First-principles data

## Ca2SnGe (Amm2)
r²SCAN results
states at the Fermi level: 0.38 per eV per atom

## zirconium ruthenium nitride Zr$_{6}$RuN$_{4}$ (No. 63)
r²SCAN results
states at the Fermi level: 0.39 per eV per atom

## BaPd2In4 (Pnma)
r²SCAN results
states at the Fermi level: 0.36 per eV per atom

## chromium vanadium selenide CrVSe$_{4}$ (No. 10)
r²SCAN+rVV10 results
states at the Fermi level: 0.49 per eV per atom

## Ta$_{4}$Mo$_{5}$ intermetallic (No. 139)
r²SCAN results
states at the Fermi level: 0.51 per eV per atom

## ScMgRh2 (P4/mmm)
r²SCAN results
states at the Fermi level: 0.35 per eV per atom

## lanthanum rhodium platinum germanide La$_{2}$RhPt$_{7}$Ge (No. 38)
r²SCAN results
states at the Fermi level: 0.43 per eV per atom

## gold indium telluride Au$_{2}$InTe$_{4}$ (No. 141)
r²SCAN+rVV10 results
states at the Fermi level: 0.34 per eV per atom

## MnNi$_{8}$ intermetallic (No. 139)
r²SCAN results
states at the Fermi level: 0.82 per eV per atom

## Sr2Pd4GeSi3 (P-4m2)
r²SCAN results
states at the Fermi level: 0.45 per eV per atom

## Ba$_{2}$Mg$_{4}$ZnGa$_{3}$ intermetallic (No. 115)
r²SCAN results
states at the Fermi level: 0.68 per eV per atom

## Sc4Pt5In (P4/mmm)
r²SCAN results
states at the Fermi level: 0.44 per eV per atom

## SrCa$_{2}$Rh intermetallic (No. 63)
r²SCAN results
states at the Fermi level: 0.59 per eV per atom

## RuSn$_{4}$ intermetallic (No. 139)
r²SCAN results
states at the Fermi level: 0.44 per eV per atom

## BaLaAu$_{2}$Zn$_{2}$ intermetallic (No. 164)
r²SCAN results
states at the Fermi level: 0.51 per eV per atom

## MnNi$_{2}$Rh intermetallic (No. 123)
r²SCAN results
states at the Fermi level: 1.01 per eV per atom